At the rSCAN level, BaSi (Cmcm) shows a density of states within about 0.2 eV of the Fermi level of 0.252 states/eV per atom and a mean Fermi velocity of 3.245 10⁵ m/s.
According to MACE-MPA-0 (machine-learned potential), Ba2CaTa3O9 (#123) has a shear modulus (Hill average) of 63.98 GPa, a Young's modulus (Hill average) of 170.5 GPa, an elastic constant C11 of 318.5 GPa, an elastic constant C12 of 99.67 GPa, an elastic constant C13 of 93.02 GPa and an elastic constant C33 of 321.5 GPa.
According to r2SCAN+rVV10, In3AlP2As2 (#160) has a calculated smallest direct gap of 0.756 eV.
According to PW91, WP2 (#36) (uniaxially strained by +2.4% along [100], zero transverse strain) has a density of states within about 0.2 eV of the Fermi level of 0.188 states/eV per atom.